Calculations on a W_Ge center in alpha-Ge (at the measured lattice, charge 0, spin 1, about Td symmetry, nucleus: W with 4 Ge at 2.48 Å, part of the defect and with the most spin) with DD-PBE0 on HSE06 geometries (remark: transition-metal guests' couplings missed their lab check; much of the isotropic part may be the PAW potential's error; the PAW potential made test molecules' isotropic parts too large; the orbital term is left out, and may be large; the isotropic part lacks core polarization) yield a ¹⁸³W isotropic hyperfine coupling constant of -43.9 MHz.
With hybrid DFT (HSE06), we obtain for the La_Zr-W_Hf associate in ordered Hf0.5Zr0.5O2 in Pc (polar orthorhombic phase, Hf and Zr in alternate (001) planes, charge -2, spin 3/2, about C1 symmetry, nucleus: W with 6 O at 2.05 to 2.21 Å, part of the defect and with the most spin) (remark: transition-metal guests' couplings missed their lab check; much of the isotropic part may be the PAW potential's error; the PAW potential made test molecules' isotropic parts too large; the orbital term is left out, and may be large; the isotropic part lacks core polarization; in a test radical the isotropic part was over 25% off the all-electron value) a ¹⁸³W isotropic hyperfine coupling constant of -118 MHz.